Simulation summary

Calculations on ScTaC2 (scandium tantalum carbide) [Imma, no. 74] with DFT-PBEsol yield a density of states within about 0.4 eV of the Fermi level of 0.174 states/eV per atom, a shear modulus (Hill average) of 189.9 GPa, a Young's modulus (Hill average) of 456.1 GPa and an energy relative to the R-3m order of 21.02 meV/atom.
Calculations on Zr12MnCoTe4 (zirconium manganese cobalt telluride) [P-62m, no. 189] with DFT (LDA) yield a density of states within about 0.4 eV of the Fermi level of 0.822 states/eV per atom.
Calculations on InGa3Sb2N6 [P3m1, no. 156] with DFT-PBE yield a density of states within about 0.4 eV of the Fermi level of 0.184 states/eV per atom.
Calculations on TaMoC2 (tantalum molybdenum carbide) [C2/m, no. 12] with DFT (LDA) yield a density of states within about 0.4 eV of the Fermi level of 0.435 states/eV per atom.
With DFT-PBE, we obtain for Si6C5Ge [Cm, no. 8] (+2.4% biaxial strain in the (001) plane) a density of states within about 0.4 eV of the Fermi level of 0.076 states/eV per atom and a mean in-plane stress, positive in tension of 8.993 GPa.
Calculations on RbAgF3 (rubidium silver fluoride) [Pm-3m, no. 221] (started as Cmmm) with DFT (LDA) yield a density of states within about 0.4 eV of the Fermi level of 0.254 states/eV per atom, a shear modulus (Hill average) of 22.53 GPa, a Young's modulus (Hill average) of 61.91 GPa, an elastic constant C11 of 134.5 GPa, an elastic constant C12 of 55.69 GPa and an elastic constant C44 of 15.22 GPa.
With DFT-PBE, we obtain for Co6ZrSiGe5 [P6mm, no. 183] (remark: doubtful: the average over energy may be far from the value at the Fermi level itself, and can even change the other way) a density of states within about 0.4 eV of the Fermi level of 0.679 states/eV per atom.
With vdW-DF-cx, we obtain for TaWMo2Se8 (tantalum tungsten molybdenum selenide) [Pmm2, no. 25] (+1.5% biaxial strain in the (010) plane) a density of states within about 0.4 eV of the Fermi level of 0.239 states/eV per atom.
With PW91, we obtain for SnSTe [F-43m, no. 216] a density of states within about 0.4 eV of the Fermi level of 0.337 states/eV per atom.
With DFT-PBEsol, we obtain for the W-Nb-Al compound WNbAl10 [P312, no. 149] (remark: doubtful) a density of states within about 0.4 eV of the Fermi level of 0.295 states/eV per atom.
Calculations on monoclinic Nb6C5 [C2/m, no. 12] (-1.2% biaxial strain in the (001) plane) with DFT-PBEsol yield a density of states within about 0.4 eV of the Fermi level of 0.334 states/eV per atom, an energy relative to the unstrained cell of 5.986 meV/atom and a mean in-plane stress, positive in tension of -6.344 GPa.
Calculations on HfTiMo2Si8 (hafnium titanium molybdenum silicide) [Pm, no. 6] (-1.6% biaxial strain in the (100) plane) with DFT-PBEsol yield a density of states within about 0.4 eV of the Fermi level of 0.409 states/eV per atom, an energy relative to the unstrained cell of 5.565 meV/atom and a mean in-plane stress, positive in tension of -3.814 GPa.